Computed values

formula & case & theory & remark & result \\
\hline
the reaction Ru(PhEt)(chd)* → Ru(PhEt)* + chd* on Ru(0001) precovered with 7.5 NH per nm² & 1.59 nm² cell, PhEt: ethylbenzene, chd: 1,3-cyclohexadiene & harmonic transition-state theory on optB88-vdW//rev-vdW-DF2 & the same calculation in rev-vdW-DF2 missed its lab check on clean surfaces' barriers; DFT didn't follow the whole path; may be too fast, as any rise to the separated fragments isn't counted & log10 k$_{fwd}$ (s⁻¹) at 200 °C -8.5; log10 k$_{fwd}$ (s⁻¹) at 300 °C -4.8; log10 k$_{fwd}$ (s⁻¹) at 400 °C -2.2; log10 of the reactive sticking probability at 300 °C, assuming no blocking by the layer -12.8 \\
Al(CH3)Cl2* → AlCl2* + CH3* on Mo(321) & - & harmonic transition-state theory on optB88-vdW//rev-vdW-DF2 & the same calculation in rev-vdW-DF2 missed its lab check on barriers & log10 k$_{fwd}$ (s⁻¹) at 200 °C 9.1; log10 k$_{fwd}$ (s⁻¹) at 300 °C 9.8; log10 k$_{fwd}$ (s⁻¹) at 400 °C 10.3; log10(k$_{rev}$/s⁻¹) at 300 °C, per site at unit coverages 5.2; log10 of the reactive uptake coefficient per gas-surface collision at T = 300 °C 0.0 \\